First-principles data

| Compound | Symmetry | System | Functional | Theoretical band gap [eV] |
|---|---|---|---|---|
| Be2Sn2P3As | C2 | - | HSE06 hybrid DFT | 1.5 |
| Ba2Zn intermetallic | I4/mcm | - | HSE06 hybrid DFT | 0.0 |
| rubidium barium tantalum oxide RbBa2TaO5 | Immm | under biaxial strain of -0.8% in the (010) plane | r²SCAN+D3(BJ) | 3.8 |
| Ag8Al | I4/mmm | -1.5% biaxial strain in the (110) plane | mBEEF | 0.0 |